compound, system, method, remark, result
defect complex of an oxygen vacancy and an added sulfur atom near the a-HfO2/a-InGaZn4O7 heterointerface, "0.2 Å deep in a-HfO2, measured from interface 1", HISS, one site in one model; one charge is only metastable; includes a wider rearrangement of the stack; the same calculation in HSE06 missed its lab check, (+4/+3) charge transition level above the VBM of amorphous InGaZn4O7 3.87 eV; (+2/+1) charge transition level above the VBM of amorphous InGaZn4O7 3.43 eV
V_O+NH near the interface of amorphous Al2O3 on amorphous InGaZn4O7, "0.1 Å deep in a-Al2O3, measured from interface 1", HISS, one site in one model; a metastable level in HSE06; the passivant doesn't stay bonded at the defect; the same calculation in HSE06 missed its lab check, (+1/0) charge transition level above the VBM of amorphous InGaZn4O7 1.58 eV